Calculated properties

At the r2SCAN+D4+SOC level, the neutral P<sub>Ga</sub> defect (site 5 of 6) in triclinic Ga<sub>2</sub>PSb [P1, triclinic] (24-atom supercell, referenced to the pure elements) (remark: doubtful: it includes the strain energy of another functional's geometry) shows a formation energy of 2.2 eV.
According to r2SCAN meta-GGA, monoclinic MgMnF<sub>4</sub>(001) [C2/c, monoclinic] (5.5 Å slab) has a surface energy γ of 0.7 J/m^2.
At the HSE03 level, rhombohedral Co<sub>2</sub>CuSn<sub>4</sub>(0001) [R-3m, rhombohedral] (8.7 Å slab) shows a calculated bandgap energy of 0.0 eV.
At the DFT-LDA level, Cu2Ru3O8 [C2/m] (remark: doubtful: it includes the strain energy of another functional's geometry) shows an enthalpy of formation of -1.2 eV/atom.